Task: estimate the DFT-PBE result for Ga substituting for Si (site 1 of 4) in TiPt3Si4 [Pm] (1 in 16).
Answer: substitution energy 0.04 eV

Q: What does r2SCAN+D3(BJ)+SOC give for a $\mathrm{As_{S}}$ center (next to 1 Ge and 2 Sn) in SnGeS$_3$Se [C2/m, monoclinic] (1-in-12 replacement) (remark: doubtful: it includes the strain energy of another functional's geometry)?
A: The substitution energy is 1.86 eV.

Q: What does PBE+D3(BJ) give for Bi_Se in VWS2Se2 [P-6m2, hexagonal] (1/8 substitution)?
A: The substitution energy is 1.44 eV.

Q: What does rVV10 give for B substituting for C (site 4 of 5) in GeC [P3m1] (1 in 20) (remark: doubtful: it includes the strain energy of another functional's geometry)?
A: The substitution energy is 0.54 eV.